Computed values

alpha-cristobalite SiO2 (101) surface carrying 4.9 × 10¹⁴ single silanols/cm², band of the Si-O stretch of O bonded to Hf and Si (mixed with the Hf-O stretch of O bonded to Hf and Si; one mode per cell) at the reacting site before the step Hf-O-H* + SiH3(NiPr2) → Hf-O-SiH3* + HNiPr2 (earlier: HfCl4 binds at O-H and loses Cl as HCl, then H2O replaces the grafted group's Cl with OH, releasing HCl (three times)), 1.6 nm² per periodic cell / DFT-PBEsol / mean length of the stretching bonds: 1.619 Å
4H-SiC, C–F defect pair (C_i–F_i), 4H polytype, charge -2, spin 1/2, about Cs symmetry, nucleus: Si with 5 C at 1.86 to 1.95 Å, 1.87 Å from the atom with the most spin / r2SCAN on HSE06 geometries (remark: the isotropic part lacks core polarization) / isotropic ²⁹Si hyperfine coupling a: 22.3 MHz / axial ²⁹Si hyperfine coupling b (A∥ = a + 2b): 0.32 MHz
one adsorbed Ru atom on an Ag(111) substrate, no chemical reaction with the support / r2SCAN+rVV10 (remark: this method missed its lab check) / binding energy against the free atom (positive if bound): 2.68 eV
extra H atom at an interstitial site in a stack of monoclinic HfO2(010) between W(110) electrodes, distance to the outermost electrode plane 2.0 Å, interface 1, sheet density 9.4×10¹³ cm⁻² / DFT-r2SCAN (remark: one site in one model; only its sign was checked against measurements) / shift of the electron barrier (positive if the effective work function rises): 0.01 eV
interstitial H in amorphous In-Ga-Zn-O with an In:Ga:Zn atomic ratio of 3:2:1, average for O sites with 1 In, 1 Ga and 2 Zn nearest neighbors / DFT-r2SCAN (remark: a learned potential made the glass; not checked against measurements) / energy relative to the average O site (charge +1): 0.14 eV
InP, C–H defect pair (C_P–H_i), trigonal C_3v center, charge q = 0 / HSE06 at r2SCAN's lattice / bond length H-C (at the defect, 64-site cell, one k-point): 1.106 Å
aqueous-phase reaction between HCl and V(O)(OH)2(OV(O)(OH)2) producing V(O)Cl(OH)2 and V(O)(OH)3, pure water as a continuum only, non-dissociated solutes at 1 mol/L / LC-ωPBE-D3(BJ)/SMD//B3LYP-D4 (remark: checked against only a few measurements) / Gibbs energy of reaction at 25 °C: -15.0 kJ/mol
Co (P63/mmc), free-standing (0001) slab, 0.79 nm thick,, 4 ML, T = 300 K, I ∥ [11-20] / r2SCAN on rescaled PBEsol geometries (remark: not checked against measurements; a lower magnetic state may have been missed) / ballistic conductance per width: 10.7 G₀/nm / ballistic conductance per cross-sectional area: 1.03 ×10¹⁵ S/m² / ratio to the bulk's ballistic conductance per area: 0.975 / ratio to the bulk's conductivity (at the same constant relaxation time): 1.17 / share of the ballistic conductance in the majority spin channel: 56 %
O-vacancy defect near the interface of an amorphous Al2O3 film on amorphous In3GaZn2O8, 2.1 Å into the amorphous Al2O3 from interface 2, total charge +2, reaction: H in the O vacancy + H on a nearby anion → the vacancy + H2 / DFT-r2SCAN (remark: one path at one site in one model; not checked against measurements) / reverse barrier: 0.60 eV
the reaction CH3N* → CH2N* + H* on Al-terminated Al3Ti(110) / harmonic transition-state theory on r2SCAN+rVV10//rev-vdW-DF2 (remark: the same calculation in rev-vdW-DF2 missed its lab check on barriers) / log10 of the forward rate constant in s⁻¹ (200 °C): 2.1 / log10 of the forward rate constant in s⁻¹ (300 °C): 3.9 / log10 of the forward rate constant in s⁻¹ (400 °C): 5.3 / log10 of the backward rate constant in s⁻¹ (300 °C, per site at unit coverages): 8.1
w-ZnO:Cd with Cd at 41.7% of cation sites, stress-free, single Zn28Cd20O48 special quasirandom structure, collective polarization reversal through the hexagonal-BN-like intermediate / DFT-r2SCAN (remark: not checked against measurements) / switching barrier: 85.0 meV per formula unit / energy of the reversed state relative to the start, with the dopants left in place: -1.2 meV per formula unit / spontaneous polarization (half the charge switched along c): 75.6 μC/cm²
MgF2(110) surface, ligand transfer F* + SiCl2(CH3)2 → Cl* + SiFCl(CH3)2, which hands Cl to a top Mg atom (originally bonded to 5 F), 1.58 nm² slab cell / r2SCAN+rVV10 / Cl-Mg distance at the transition state (a bond that the reaction forms): 2.62 Å / Si-F distance at the transition state (a bond that the reaction forms): 2.30 Å / Si-Cl distance at the transition state (a bond that the reaction breaks): 2.24 Å / lower bound on the transition state's imaginary frequency: 107 cm-1